First-principles data

formula	symmetry	system	functional	remark	result
monoclinic HfO2	P21/c	Sn on Hf's site next to interstitial Li, charge +1	r²SCAN	such values missed their lab check	O 1s binding energy shift from the defect-free crystal in the initial-state approximation, for one atom 1.7 Å from the defect centre (lower value of 2 site types at this distance) 0.46 eV; initial-state ΔEB(O 1s) w.r.t. perfect crystal (one atom at r = 1.7 Å from defect center, higher-valued of 2 site types at this r) 0.55 eV; initial-state shift in O 1s core-electron binding energy (ΔCEBE) from its perfect-crystal value, for a single atom 1.8 Å from the defect center 0.39 eV; initial-state shift in O 1s core-electron binding energy (ΔCEBE) from its perfect-crystal value, for a single atom 2.4 Å from the defect center -0.15 eV; O 1s binding energy shift from the defect-free crystal in the initial-state approximation, for one atom 2.8 Å from the defect centre (lower value of 2 site types at this distance) 0.28 eV; initial-state ΔEB(O 1s) w.r.t. perfect crystal (one atom at r = 2.8 Å from defect center, higher-valued of 2 site types at this r) 0.37 eV
beta-Ga2O3	C2/m	Be on Ga's site next to Zr on Ga's site, charge 0, on the Ga site with 4 O at 1.84 to 1.87 Å and the Ga site with 6 O at 1.94 to 2.08 Å	r²SCAN	such values missed their lab check	initial-state shift in O 1s core-electron binding energy (ΔCEBE) from its perfect-crystal value, for a single atom 1.0 Å from the defect center -0.23 eV; initial-state shift in O 1s core-electron binding energy (ΔCEBE) from its perfect-crystal value, for a single atom 1.9 Å from the defect center -0.35 eV; initial-state O 1s core-level binding-energy shift relative to the perfect crystal, averaged over 2 atoms 2.5 Å from the defect center 0.28 eV; initial-state shift in O 1s core-electron binding energy (ΔCEBE) from its perfect-crystal value, for a single atom 2.8 Å from the defect center -0.65 eV; initial-state shift in O 1s core-electron binding energy (ΔCEBE) from its perfect-crystal value, for a single atom 2.9 Å from the defect center -0.64 eV; initial-state shift in O 1s core-electron binding energy (ΔCEBE) from its perfect-crystal value, for a single atom 3.1 Å from the defect center 0.07 eV